DFT results

| formula | system | theory | remark | Gibbs energy barrier at 25 °C (largest rise from the reactants or any minimum reached first) [kJ/mol] | log10 of the Eyring rate per bond in s⁻¹ (25 °C, 1 mol/L of etchant) |
|---|---|---|---|---|---|
| aqueous Si-N acid hydrolysis of Si(NH2)2F-N(SiH3)2 (SiN cluster model) with H3O⁺ | 3 further explicit waters, etchant at 1 mol/L, associative path | ωB97M-V/C-PCM//B3LYP-D4 | this method missed its lab check; probably overstates the barrier, as another protonated group would leave first; ωB97M-V's Si-N barriers are far below those from measured etch rates | 57.4 | 2.7 |